We ran HSE06 on r2SCAN+rVV10 geometries on polar orthorhombic (Pca21) HfO2 with Se on 6.25% of the anion sites (unstrained Hf<sub>32</sub>O<sub>60</sub>Se<sub>4</sub> supercell) (remark: not checked against measurements) and found that its calculated electronic band gap (counting any defect levels) is 3.39 eV.
When the reaction O-H* + HfCl4 → O-HfCl3* + HCl on Si(100)-(2×1), with one OH and one H on each dimer, and every OH on the same side of the row (1.18 nm² cell, gas at 10 Pa) is calculated with transition-state theory on optB88-vdW//r2SCAN+rVV10 (remark: r2SCAN+rVV10 missed its lab check on sticking probabilities), the log10 of the net rate per site in s⁻¹ at 150 °C, ignoring competing reactions is 4.1, the log10 of the net rate per site in s⁻¹ at 250 °C, ignoring competing reactions is 4.0, the log10 of the net rate per site in s⁻¹ at 350 °C, ignoring competing reactions is 3.6 and the log10 of the net rate per site in s⁻¹ at 450 °C, ignoring competing reactions is 3.1.
When a surface Cu atom (bonded to 9 Cu, and to Mo of the adsorbate; 0.2 Å below the adsorbate-free surface's top heavy atom) beside intact adsorbed MoCl5 on bare Cu(111) (coverage 1.14 per nm²) is calculated with r2SCAN+rVV10, the shortest Cu-Cu bond distance is 2.40 Å, the largest bond length d(Cu–Cu) is 2.56 Å and the bond length between surface Cu and adsorbate Mo is 2.61 Å.
We ran transition-state theory with Eckart tunneling on ωB97M-V//ωB97X-D3(BJ) on the gas-phase ligand exchange TaBr5 + SiCl4 → TaBr4Cl + SiBrCl3 (remark: not checked against measurements) and found that its log10 of the per-collision reaction probability at 100 °C in the high-pressure limit is -18.7, its log10 of the per-collision reaction probability at 200 °C in the high-pressure limit is -15.9, its log10 of the per-collision reaction probability at 300 °C in the high-pressure limit is -14.1 and its log10 of the per-collision reaction probability at 400 °C in the high-pressure limit is -12.9.
We ran ωB97M-V//ωB97X-D3(BJ) on the gas-phase dissociation WO2(NMe2)2⁻ → WO(NMe2)2⁻ + O (remark: not checked against measurements) and found that its E<sub>diss</sub> at 0 K is 7.34 eV.
We ran HSE06 on Cr on Be's site in wurtzite BeO [P63mc] (remark: this charge state isn't settled) and found that its minimum Cr–O interatomic distance in charge state +2 is 1.74 Å, its off-center distance of the Cr dopant, charge state +2 is 0.20 Å, its minimum Cr–O interatomic distance in charge state +1 is 1.83 Å, its off-center distance of the Cr dopant, charge state +1 is 0.26 Å, its minimum Cr–O interatomic distance in charge state 0 is 1.94 Å and its off-center distance of the Cr dopant, charge state 0 is 0.17 Å.
We ran RPBE//rev-vdW-DF2 on SiClOC(CH3)(CHC(CH3)(O)) adsorbed on Si-terminated MnP-type RhSi(011) (axes b < a < c) (remark: the same calculation in rev-vdW-DF2 missed its lab check) and found that its E<sub>f</sub> vs. CH<sub>4</sub>(g), H<sub>2</sub>O(g), SiH<sub>4</sub>(g), HCl(g) and H<sub>2</sub>(g) is 3.98 eV.
We ran r2SCAN+rVV10 on the reaction HfCp(NMe2)3 → Hf(C5H5)(NMe2)2* + NMe2* (HfCp(NMe2)3 = (cyclopentadienyl)tris(dimethylamido)hafnium) at a full inhibitor layer of trimethylamine (bound by NMe3 → C3H8N* + ½ H2; 3.2 per nm²) on Ru(0001) (clean surface) (cell footprint 1.57 nm²) (remark: not checked against measurements; from a constrained structure, not a true saddle; the inhibitors move aside, over an unknown barrier) and found that its ΔE<sub>TS</sub> (vs. separated reactants) is 1.87 eV, its transition-state energy relative to the adsorbed state is 2.75 eV and its transition-state destabilization by the inhibitor (positive if raised), inhibited minus uninhibited surface at their respective best sites is 4.36 eV.
We ran r2SCAN+rVV10 on Mo(CO)6 adsorbed on a full inhibitor layer of hexafluoroacetylacetone (enol) (bound by Hhfac → C5HO2F6* + ½ H2; 2.0 per nm²), less one molecule per cell, on W(110) (clean surface) (cell footprint 1.48 nm²) and found that its closest O···W contact, O of the molecule to W of the surface is 2.06 Å, its closest C···W contact, C of the molecule to W of the surface is 2.00 Å, its height of the precursor Mo atom above the topmost heavy atom of the undisturbed layer is -1.7 Å and its total Bader charge of the adsorbed molecule is -2.69 e.
When an O monovacancy (VO) in alpha-quartz SiO<sub>2</sub> [P3<sub>2</sub>21] (charge +1, spin 1/2, about C1 symmetry, nucleus: Si with 4 O at 1.58 to 1.82 Å, part of the defect, 4.45 Å from the atom with the most spin) is calculated with r2SCAN on HSE06 geometries (remark: this charge is never the stable one), the local spin population from Voronoi analysis is 0.002 electrons.
We ran optB88-vdW//rev-vdW-DF2 on CH<sub>3</sub>CH<sub>2</sub>CH<sub>2</sub>CH/θ-CuAl<sub>2</sub>(001) (Al-terminated) (remark: the same calculation in rev-vdW-DF2 missed its lab check) and found that its formation energy referenced to gas-phase CH<sub>4</sub> and H<sub>2</sub> is 2.02 eV.
We ran LAK on r2SCAN geometries on an O atom (bonded to 1 In and 2 Ga; 2.73 Å from the defect) at an O vacancy holding one H (charge +1; as H on metal; the missing O was bonded to 1 In and 2 Ga; nearest metals Ga at 2.1 Å, Ga at 2.5 Å, In at 3.1 Å, Ga at 3.2 Å and Ga at 3.6 Å) in amorphous In-Ga mixed oxide with a molar In-to-Ga ratio of 2:1 (remark: such values missed their lab check; a learned potential made the glass) and found that its NQCC C_Q for ¹⁷O is 4.26 MHz.
When the short-circuited TaN(111)/wz-ZnO(0001)/TaN(111) heterostructure with each electrode terminated by its N plane (sharp-interface monodomain model, 8 cation planes, TaN (NaCl prototype, Fm-3m) strained to the film's in-plane cell) is calculated with PBEsol on r2SCAN+rVV10 geometries (remark: the same calculation in r2SCAN+rVV10 missed its lab check; an electrode reconstructed; sensitive to the k-mesh; carriers spilled into the film in r2SCAN+rVV10, so barriers and fields reflect a pinned band edge, not the interface; includes any change in the interface's bonding), the change in electron Schottky barrier height on polarization reversal (P away from minus toward the electrode) is -0.58 eV.
We ran PBEsol on Pca21-phase Hf<sub>0.5</sub>Zr<sub>0.5</sub>O<sub>2</sub> doped with 3.12% Gd and 3.12% Sc (cation-site basis) and containing 1.56% compensating O vacancies (O-site basis) (cell and ions relaxed to zero stress, single Hf<sub>15</sub>Zr<sub>15</sub>GdScO<sub>63</sub> SQS cell, single-domain state, 1 along the long axis, 3 along P measured from the fluorite phase) (remark: not checked against measurements) and found that its piezoelectric coefficient e<sub>33</sub> is -1.35 C m⁻², its piezoelectric coefficient e<sub>31</sub> is -1.19 C m⁻², its piezoelectric coefficient e<sub>32</sub> is -1.58 C m⁻², its piezoelectric coefficient e<sub>15</sub> is -0.16 C m⁻² and its piezoelectric coefficient e<sub>24</sub> is 0.69 C m⁻².
When the ion-pair process e⁻ + InCl<sub>3</sub>(PH<sub>3</sub>) → [InCl<sub>3</sub>]⁻ + [PH<sub>3</sub>]⁺ + e⁻ (gas phase) is calculated with ωB97M-V//ωB97X-D3(BJ) (remark: not checked against measurements), the thermodynamic threshold (T = 0 K) is 8.09 eV.
We ran DD-r2SCAN on Ni on C's site in C [Fd-3m] (net spin 2 μB at charge 0 and 3 μB at charge -1) (remark: the spin is unsure) and found that its ε(-/0) − E<sub>v</sub> is 2.64 eV and its E<sub>c</sub> − ε(-/0) is 2.94 eV. As measured, C (diamond, Fd-3m) has a defect level above the valence band of 3 eV (for Ni, substitutional Ni, 0/- transition (acceptor), photo-EPR).
We ran r²SCAN on an In atom (bonded to 6 O; 3.83 Å from the defect) at interstitial H (charge -1; as H on metal; nearest metals Zn at 1.6 Å, Ga at 2.0 Å, Zn at 3.0 Å, Zn at 3.1 Å and In at 3.2 Å) in a-InGaZnO<sub>4</sub> at a low density of 5.53 g/cm³ (remark: not checked against measurements; a learned potential made the glass; usually not the lowest form at this charge; without the cell's charged background, about 0.2 eV higher per unit of positive charge; with the core hole its sign may differ) and found that its initial-state In 1s binding energy relative to the average for indium in the defect-free film is -0.30 eV and its In 1s binding energy shift in the initial-state approximation, relative to the same atom without the defect is -0.08 eV.
We ran r2SCAN+rVV10 on the reaction [C4H10O3P]* + Mo(cht)(CO)3 → [C4H10O3P]Mo(cht)(CO)2* + CO (Mo(cht)(CO)3 = tricarbonyl(cycloheptatriene)molybdenum) at a full inhibitor layer of butylphosphonic acid (bound by BuPO3H2 → PC4H10O3* + ½ H2; 5.9 per nm²), less one molecule per cell, on Mo(110) (clean surface) (cell footprint 1.54 nm²) (remark: not checked against measurements; a structure isn't fully relaxed; from a constrained structure, not a true saddle; the reference layer relaxed to a lower form) and found that its ΔE<sub>TS</sub> (vs. separated reactants) is 4.41 eV and its transition-state energy relative to the adsorbed state is 4.99 eV.
When Ge substituting for Si at the (0001) single Shockley-type stacking fault, (4,2) in Zhdanov notation, in SiC [P6<sub>3</sub>mc] (polytype 6H, Zhdanov numbers along the outward normal of the Si face, net charge 0) is calculated with HSE06 on r2SCAN geometries (remark: not checked against measurements), the E<sub>seg</sub> at the site nearest the fault plane, negative for binding is 0.020 eV and the ΔE<sub>seg</sub> (most favorable site near the fault, negative = segregation favored) is 0.000 eV.
When Si-Ge bond breaking by F⁻(aq) in SiGe modeled as a SiH<sub>2</sub>(GeH<sub>3</sub>)-GeH<sub>3</sub> cluster (associative attack at 1 molar etchant, with 3 more water molecules included explicitly) is calculated with LC-ωPBE-D3(BJ)/SMD//B3LYP-D4 (remark: this method missed its lab check; the change with temperature is unreliable; ωB97M-V's barriers for Ge and SiGe are far above those from measured etch rates), the common logarithm of the transition-state theory (TST) rate per bond per second in 1 molar etchant at 80 °C is -3.6.
We ran r2SCAN with HSE06 band edges on Mo incorporated on the Y sublattice (MoY) in YAl<sub>3</sub>N<sub>4</sub> [Cm] (ordered alloy) (remark: less sure for a partly filled d or f shell; the host's gap may be too narrow) and found that its ε(+/2+) − E<sub>v</sub> is 2.03 eV, its E<sub>c</sub> − ε(+/2+) is 1.68 eV, its ε(0/+) − E<sub>v</sub> is 2.98 eV and its E<sub>c</sub> − ε(0/+) is 0.73 eV.
We ran r²SCAN on Al-doped SiGe (F-43m, 8.7×10²⁰ cm⁻³, 3.7% of Ge sites substituted) (ordered alloy phase, periodic dopants in the neutral charge state, undoped r2SCAN lattice vectors, spin-orbit effects omitted) (remark: not checked against measurements) and found that its ε<sub>v</sub> − ε<sub>F</sub> is 0.317 eV and its E<sub>CBM</sub> − E<sub>F</sub> is 1.030 eV.
When perovskite-type SrTiO<sub>3</sub> with 2 Er on the Ti sublattice and 1 vacancy on the O sublattice per 4 formula units (0 K clamped monodomain response, lowest-energy atomic arrangement found, zero-stress geometry in Pm, axes a<sub>pc</sub> ≤ b<sub>pc</sub> ≤ c<sub>pc</sub>) is calculated with PBEsol (remark: the same calculation in r2SCAN+rVV10 missed its lab check; omits the quantum motion that keeps real SrTiO3 non-polar), the mean static dielectric constant ε<sub>0</sub> is 22.2, the static ε<sub>r</sub> (E ∥ a) is 25.9, the b-axis static dielectric constant is 23.1 and the total (ionic + electronic) dielectric constant in the c direction is 17.5.
We ran optB88-vdW//rev-vdW-DF2 on PH<sub>3</sub> on the Ni/Si-terminated (111) surface of NiSi (remark: the same calculation in rev-vdW-DF2 missed its lab check) and found that its adsorption energy ΔE<sub>ads</sub> (exothermic negative) is -0.78 eV.
When the reaction TiF4* + SiCl3* → TiF3* + SiCl3F* on Si-terminated C49-TiSi2(021) (axes a < c < b) is calculated with r2SCAN+rVV10//rev-vdW-DF2 (remark: this method puts whole depositions too far uphill; the surface itself rearranges), the surface reaction energy ΔE, each adsorbate in its own cell is -0.57 eV.
We ran PBEsol on interfacial Re in the Cu(111)/Si<sub>3</sub>N<sub>4</sub>(0001) coincidence interface (beta polymorph of Si<sub>3</sub>N<sub>4</sub>) (interfacial solute density of one atom per 0.50 nm², 9:1 surface cells in coincidence at 0°, Si<sub>3</sub>N<sub>4</sub> side strained by -0.3% and -0.3%) (remark: the same calculation in r2SCAN missed its lab check; an idealized interface, with no sites tried inside the Si3N4; the conductor would break within itself first; the fracture surfaces are metastable; includes a transfer of charge that parted faces wouldn't have) and found that its Δ(2γ_int) per solute atom in the Rice-Wang model, solute on the Si<sub>3</sub>N<sub>4</sub> fracture surface (negative = embrittling) is 0.87 eV.
When the reaction CH2CHCHC* → CHCHCHC* + H* on Al/Rh-terminated RhAl(110) is calculated with harmonic transition-state theory on optB88-vdW//rev-vdW-DF2 (remark: the same calculation in rev-vdW-DF2 missed its lab check on barriers), the log10(k<sub>f</sub>/s⁻¹) at 200 °C is 7.2, the log10(k<sub>f</sub>/s⁻¹) at 300 °C is 8.3, the log10(k<sub>f</sub>/s⁻¹) at 400 °C is 9.1 and the log₁₀(k_−1/s⁻¹), reverse step, per site with θ = 1 for each reacting adsorbate, T = 300 °C is 7.3.
We ran CCSD(T)//PBE0-D3(BJ) on the gas-phase reaction SiEt(OMe)3 → Si(OMe)3 + Et and found that its DH_298 (bond dissociation enthalpy) is 389.5 kJ/mol.
We ran rev-vdW-DF2 on P adlayer on the Si-terminated Mo<sub>3</sub>Si(110) surface (1.35 nm² of surface per periodic cell) and found that its work function at a coverage of 8.9 per nm² is 5.01 eV, its average Bader charge per adsorbate at a coverage of 8.9 nm⁻² is -0.56 e, its work function at a coverage of 10.3 per nm² is 4.88 eV, its average Bader charge per adsorbate at a coverage of 10.3 nm⁻² is -0.53 e, its work function at a coverage of 11.8 per nm² is 4.74 eV and its average Bader charge per adsorbate at a coverage of 11.8 nm⁻² is -0.49 e.
When the gas-phase dissociative electron attachment e⁻ + Htriaz → (CH3)2CHNNNH + iPr⁻ (parent molecule: 1,3-diisopropyltriazene) is calculated with B2GP-PLYP-D3(BJ)//ωB97X-D3(BJ) (remark: not checked against measurements), the thermodynamic threshold (T = 0 K) is 3.64 eV.
We ran rev-vdW-DF2 on the reaction Ti(N(CH3)2)2Cl2* + H* → Ti(N(CH3)2)Cl2* + HN(CH3)2* on Al-terminated Al3Ti(110) (remark: this method missed its lab check) and found that its activation barrier with respect to the separately adsorbed reactants is 1.28 eV.
When anatase (TiO<sub>2</sub>)_8 containing 3 substitutional Si at Ti positions (single quasirandom supercell with P2 symmetry at zero stress, a ≤ b along the ideal anatase axes) is calculated with LDA (remark: not checked against measurements), the a is 3.646 Å, the unit-cell edge length b is 3.646 Å, the c-axis length is 9.070 Å, the V per formula unit is 30.15 Å³ and the maximum deviation of the cell angles from 90° is 0.1 °.